DFT results

With RPBE//rev-vdW-DF2, we obtain for CH2OH(a) → HCHO(a) + H(a) on the Ir(111) facet a transition-state energy relative to the adsorbed reactant of 0.77 eV.

With optB88-vdW//rev-vdW-DF2, we obtain for the reaction CFO* → CO* + F* on Co(0001) (remark: the same calculation in rev-vdW-DF2 missed its lab check) a transition-state energy relative to the adsorbed reactant of 0.23 eV.

With rev-vdW-DF2, we obtain for SiBr3(a) → SiBr2(a) + Br(a) on the Mo(110) facet (remark: this method missed its lab check; the saddle is mainly another motion than the bond's breaking; further bonds break past the saddle) a transition-state energy relative to the adsorbed reactant of 0.03 eV.

With optB88-vdW//rev-vdW-DF2, we obtain for the reaction AlHF* → AlF* + H* on Al-terminated RuAl(100) (remark: the same calculation in rev-vdW-DF2 missed its lab check) a transition-state energy relative to the adsorbed reactant of 0.70 eV.

Calculations on the reaction SiBr2I2* → SiBr2I* + I* on Si-terminated C54-TiSi2(111) with RPBE//rev-vdW-DF2 (remark: the reactant is unbound in this method, so this means little) yield a transition-state energy relative to the adsorbed reactant of 0.31 eV.

Calculations on the surface reaction SiI_ads → I_ads + Si_ads on the mixed Ni–Si termination of NiSi(111) with rev-vdW-DF2 (remark: this method missed its lab check) yield a transition-state energy relative to the adsorbed reactant of 0.32 eV.

Calculations on SiHN(CH3)2(a) → SiN(CH3)2(a) + H(a) on the (110) face of CsCl-prototype RuSi terminated by both Ru and Si with RPBE//rev-vdW-DF2 yield a transition-state energy relative to the adsorbed reactant of 0.12 eV.

With RPBE//rev-vdW-DF2, we obtain for the surface reaction SiH3OCH(CH2N(CH3)2)(CH3)(ads) → dmap(ads) + SiH3(ads) on Ni(111) (dmap: 1-dimethylamino-2-propoxide) (remark: the path may rise further; it probably has a faster way to split; only an estimate, as no saddle converged; further bonds break past the saddle; the reactant is unbound in this method, so this means little) a transition-state energy relative to the adsorbed reactant of 0.08 eV.